Calculated properties

Formula, Symmetry, Theory, Remark, E_form [eV/atom]
K4Rb2Au4BrCl, I-4m2, PBEsol+D3, -, -0.72
tetragonal Cu4O3, "I41/amd, No. 141", HSE06, -, -0.62
orthorhombic AlGa3As3N, "Pmm2, No. 25", LDA, doubtful: it includes the strain energy of another functional's geometry, -0.38
MgPt6Zn, Fm-3m, rSCAN, -, -0.49
monoclinic Nb4CN3, "P2/m, No. 10", HSE06, -, -1.11
tetragonal CuCsCl2, "P4/nmm, No. 129", LAK, doubtful: it includes the strain energy of another functional's geometry, -1.53
hexagonal titanium nickel tin, "P63/mmc, No. 194", r²SCAN, -, -0.39
AlGa3P2AsSb, Pmm2, PBEsol+D3(BJ)-ATM+SOC, -, -0.26
hexagonal GaZr6Ge, "P-6m2, No. 187", vdW-DF-cx, -, -0.39
orthorhombic ZnAg2CdBa, "F222, No. 22", r²SCAN, -, -0.19
trigonal CrAg2O2, "P-3m1, No. 164", r²SCAN, -, -1.33
orthorhombic cadmium diphosphide, "Pna21, No. 33", LDA, -, -0.11